DFT results

orthorhombic Cu₄Ca₂SiGeS₈ [Amm2, #38] | HSE12s | computed E_g^dir: 2.852 eV
rhombohedral In₆WO₁₂ [R-3, #148], -0.75% biaxial strain in the (11-20) plane | hybrid DFT (HSE06) | computed E_g^dir: 3.824 eV | strain energy: 1.363 meV per atom | average of the two in-plane principal stresses (tension taken as positive): -2.083 GPa